formula & symmetry & system & method & result \\
\hline
KNiGa2(PO4)3·2H2O & C2/c & for T = 300 K & r²SCAN+U & percentage of the inverse lifetime of heat-carrying phonons due to four-phonon collisions 24 \\
SrMg2(PO4)2 & P-3 & at 300 K & r2SCAN & percentage of the inverse lifetime of heat-carrying phonons due to four-phonon collisions 11; wave-like tunneling share of κ$_L$ in percent 15 \\
alpha-cristobalite SiO2 & P41212 & at 300 K & r2SCAN & percentage of the inverse lifetime of heat-carrying phonons due to four-phonon collisions 9; wave-like tunneling share of κ$_L$ in percent 8 \\
Mo$_3$Y$_2$O$_{12}$ & #32 & calculated at 300 K & r2SCAN & percentage of the inverse lifetime of heat-carrying phonons due to four-phonon collisions 7; wave-like tunneling share of κ$_L$ in percent 46 \\
ThOs4As12 & Im-3 & at 300 K & r2SCAN & percentage of the inverse lifetime of heat-carrying phonons due to four-phonon collisions 9; wave-like tunneling share of κ$_L$ in percent 3 \\
MgCuP$_4$O$_{12}$ & #15 & calculated at 300 K & r2SCAN & percentage of the inverse lifetime of heat-carrying phonons due to four-phonon collisions 18; wave-like tunneling share of κ$_L$ in percent 20 \\
Fe$_2$P$_2$O$_7$ & #14 & calculated at 300 K & r²SCAN+U & percentage of the inverse lifetime of heat-carrying phonons due to four-phonon collisions 18; wave-like tunneling share of κ$_L$ in percent 26 \\
BaMo$_2$O$_{11}$Se$_2$ & #36 & calculated at 300 K & r2SCAN & percentage of the inverse lifetime of heat-carrying phonons due to four-phonon collisions 13; wave-like tunneling share of κ$_L$ in percent 38 \\
CsPtS$_2$O$_8$ & #2 & calculated at 300 K & r2SCAN & percentage of the inverse lifetime of heat-carrying phonons due to four-phonon collisions 12; wave-like tunneling share of κ$_L$ in percent 9 \\
GeO$_2$ & #119 & calculated at 600 K & r2SCAN & percentage of the inverse lifetime of heat-carrying phonons due to four-phonon collisions 17; wave-like tunneling share of κ$_L$ in percent 7 \\
WP$_3$O$_9$ & #9 & calculated at 300 K & r²SCAN+U & percentage of the inverse lifetime of heat-carrying phonons due to four-phonon collisions 27; wave-like tunneling share of κ$_L$ in percent 38 \\
Sr$_2$CN$_2$Cl$_2$ & #12 & calculated at 600 K & r2SCAN & percentage of the inverse lifetime of heat-carrying phonons due to four-phonon collisions 15; wave-like tunneling share of κ$_L$ in percent 14 \\
ThFe4P12 & Im-3 & at 600 K & r2SCAN & percentage of the inverse lifetime of heat-carrying phonons due to four-phonon collisions 8; wave-like tunneling share of κ$_L$ in percent 4 \\
SrSO$_3$ & #11 & calculated at 600 K & r2SCAN & percentage of the inverse lifetime of heat-carrying phonons due to four-phonon collisions 24; wave-like tunneling share of κ$_L$ in percent 21 \\
Na$_3$ScB$_2$O$_6$ & #14 & calculated at 300 K & r2SCAN & percentage of the inverse lifetime of heat-carrying phonons due to four-phonon collisions 16; wave-like tunneling share of κ$_L$ in percent 37 \\
Zr(C$_2$O$_4$)(OH)$_2$ & #15 & calculated at 300 K & r2SCAN & percentage of the inverse lifetime of heat-carrying phonons due to four-phonon collisions 10; wave-like tunneling share of κ$_L$ in percent 6 \\
Fe$_2$GeO$_4$ & #88 & calculated at 300 K & r²SCAN+U & percentage of the inverse lifetime of heat-carrying phonons due to four-phonon collisions 4; wave-like tunneling share of κ$_L$ in percent 5 \\
La3Cu3Sb4 & I-43d & at 300 K & r2SCAN & percentage of the inverse lifetime of heat-carrying phonons due to four-phonon collisions 7 \\
ThB$_2$O$_5$ & #15 & calculated at 300 K & r2SCAN & percentage of the inverse lifetime of heat-carrying phonons due to four-phonon collisions 9; wave-like tunneling share of κ$_L$ in percent 16 \\
SnTiO$_4$ & #109 & calculated at 300 K & r2SCAN & percentage of the inverse lifetime of heat-carrying phonons due to four-phonon collisions 28; wave-like tunneling share of κ$_L$ in percent 25 \\
Ti$_3$WP$_6$O$_{24}$ & #146 & calculated at 300 K & r2SCAN & percentage of the inverse lifetime of heat-carrying phonons due to four-phonon collisions 15; wave-like tunneling share of κ$_L$ in percent 46 \\
SnN$_2$H$_4$F$_2$ & #12 & calculated at 300 K & r²SCAN+rVV10 & percentage of the inverse lifetime of heat-carrying phonons due to four-phonon collisions 12; wave-like tunneling share of κ$_L$ in percent 2 \\
DyO$_2$H$_2$Cl & #11 & calculated at 300 K & r²SCAN+rVV10 & percentage of the inverse lifetime of heat-carrying phonons due to four-phonon collisions 11; wave-like tunneling share of κ$_L$ in percent 4 \\
CaB12H12 & C2/c & at 300 K & r2SCAN & percentage of the inverse lifetime of heat-carrying phonons due to four-phonon collisions 45; wave-like tunneling share of κ$_L$ in percent 51 \\
Gd(SO4)Cl & P21/c & at 300 K & r2SCAN & percentage of the inverse lifetime of heat-carrying phonons due to four-phonon collisions 8; wave-like tunneling share of κ$_L$ in percent 29 \\
LuO$_2$H$_2$Cl & #11 & calculated at 300 K & r²SCAN+rVV10 & percentage of the inverse lifetime of heat-carrying phonons due to four-phonon collisions 8; wave-like tunneling share of κ$_L$ in percent 4 \\
CuHPO4 & R-3 & at 300 K & r2SCAN & percentage of the inverse lifetime of heat-carrying phonons due to four-phonon collisions 3; wave-like tunneling share of κ$_L$ in percent 10 \\
baryte (BaSO$_4$) & - & calculated at 300 K & r2SCAN & percentage of the inverse lifetime of heat-carrying phonons due to four-phonon collisions 19; wave-like tunneling share of κ$_L$ in percent 26 \\
NaHF2 & Pnnm & at 300 K & r2SCAN & percentage of the inverse lifetime of heat-carrying phonons due to four-phonon collisions 22 \\
CaCoP4O12 & C2/c & at 300 K & r²SCAN+U & percentage of the inverse lifetime of heat-carrying phonons due to four-phonon collisions 15; wave-like tunneling share of κ$_L$ in percent 20 \\
CsZr2(AsO4)3 & R-3c & at 300 K & r2SCAN & percentage of the inverse lifetime of heat-carrying phonons due to four-phonon collisions 10; wave-like tunneling share of κ$_L$ in percent 36 \\
AlAgSi$_3$O$_8$ & #2 & calculated at 300 K & r2SCAN & percentage of the inverse lifetime of heat-carrying phonons due to four-phonon collisions 13; wave-like tunneling share of κ$_L$ in percent 36 \\